Computed values

r²SCAN0 run on LiAl(PO4)(OH) (P-1) finished: calculated band gap = 9.29 eV